CrTaO4 (space group I-4m2) was studied in DFT (PBE), where its lattice constant a equals 3.923 Å, its lattice constant c equals 9.577 Å, its density equals 6.690 g/cm³, its mean distance to the nearest neighbour equals 1.993 Å and its mean distance from Ta to its 6 nearest neighbours equals 1.993 Å.
The (10-10) surface plane of TiMoN2 (space group P-3m1) (9.9 Å film) was studied in DFT (PBE), where its work function equals 4.2 eV.
The (100) surface plane of Fe6AlAsN2 (space group I-42m) (5.2 Å film) was studied in DFT (PBE), where its surface energy equals 1.6 J/m2.
Within PBE0@PBE, the (110) surface plane of NaCl-type TlI (7.6 Å film) is found to have an electron affinity of 2.8 eV. Experiment gives TlI (Cmcm) an electron affinity of 3 eV.
Within DFT (PBEsol), the (11-20) surface of AlGaP2 (space group P3m1) (3.9 Å film) (remark: doubtful: it includes the strain energy of another functional's geometry) is found to have a surface energy of 0.8 J/m2.
Within PET-MAD-S 1.6 (machine-learned potential), Zn2SeTe (space group P3m1) is found to have a volume of 26 Å³/atom.
Within DFT (r2SCAN), a 2D sheet of HfSe2 is found to have an ionization potential of 6.7 eV.
ZrSc2N3 (space group Immm) was studied in DFT (PBEsol), where its formation energy equals -2.1 eV/atom.
Within DFT (r2SCAN), the (10-10) surface plane of K2PtF6 (space group P-3m1) (5.1 Å film) is found to have an ionization potential of 6.0 eV.
Within optB88-vdW, Cs4SnPb3I12 (space group Im-3m) is found to have a formation energy of -1.4 eV/atom.
Within PBE0@PBE, Al2InGa9Se12 (space group P31m) is found to have a computed band gap of 2.4 eV.
Sc6GaTe2 (space group P-62m) was studied in PW91, where its density of states within about 0.4 eV of the Fermi level equals 1.112 states/eV per atom.